Tl2AgYBr6 in P21/c by r2SCAN+rVV10 → mean Bader basin volume (Tl) 31.1 Å³, mean Bader basin volume (Ag) 19.8 Å³, mean Bader basin volume (Y) 14.7 Å³, mean Bader basin volume (Br) 36.2 Å³
HfFe₃Ge₂ in P6₃/mmc, no. 194 by r2SCAN meta-GGA → mean Bader basin volume (Hf) 14.8 Å³, mean Bader basin volume (Fe) 12.0 Å³, mean Bader basin volume (Ge) 17.6 Å³
FeRuPtGa in F-43m by r2SCAN meta-GGA → mean Bader basin volume (Fe) 9.8 Å³, mean Bader basin volume (Ru) 16.0 Å³, mean Bader basin volume (Pt) 18.7 Å³, mean Bader basin volume (Ga) 10.7 Å³
CsKGa₂Br₈ in R3̄, no. 148 by r2SCAN+rVV10 → mean Bader basin volume (Cs) 39.3 Å³, mean Bader basin volume (K) 22.6 Å³, mean Bader basin volume (Ga) 12.7 Å³, mean Bader basin volume (Br) 41.3 Å³
BaAu12Ga6 in R-3m by r2SCAN meta-GGA → mean Bader basin volume (Ba) 26.4 Å³, mean Bader basin volume (Au) 21.9 Å³, mean Bader basin volume (Ga) 13.2 Å³
Mg₆NbGa₁₂ in R3̄, no. 148 by r2SCAN meta-GGA → mean Bader basin volume (Mg) 6.7 Å³, mean Bader basin volume (Nb) 16.8 Å³, mean Bader basin volume (Ga) 23.4 Å³
K₂MgPd₂O₆ in C2/m, no. 12 by r2SCAN meta-GGA → mean Bader basin volume (K) 17.9 Å³, mean Bader basin volume (Mg) 4.6 Å³, mean Bader basin volume (Pd) 11.3 Å³, mean Bader basin volume (O) 13.7 Å³
Li2PtH6 in Fm-3m by r2SCAN meta-GGA → mean Bader basin volume (Li) 3.8 Å³, mean Bader basin volume (Pt) 21.6 Å³, mean Bader basin volume (H) 7.6 Å³
Mg₂Co₅GeB₂ in P4/mbm, no. 127 by r2SCAN meta-GGA → mean Bader basin volume (Mg) 4.9 Å³, mean Bader basin volume (Co) 12.9 Å³, mean Bader basin volume (Ge) 14.1 Å³, mean Bader basin volume (B) 8.4 Å³
K2PdTeSe in Imm2 by r2SCAN+rVV10 → mean Bader basin volume (K) 22.0 Å³, mean Bader basin volume (Pd) 24.5 Å³, mean Bader basin volume (Te) 41.8 Å³, mean Bader basin volume (Se) 35.8 Å³
CaLa2CoO6 in P-1 by r2SCAN+U → mean Bader basin volume (Ca) 10.3 Å³, mean Bader basin volume (La) 18.3 Å³, mean Bader basin volume (Co) 6.6 Å³, mean Bader basin volume (O) 12.4 Å³
Hf₃Ru₂Zn in P4/mmm, no. 123 by r2SCAN meta-GGA → mean Bader basin volume (Hf) 13.8 Å³, mean Bader basin volume (Ru) 21.4 Å³, mean Bader basin volume (Zn) 18.4 Å³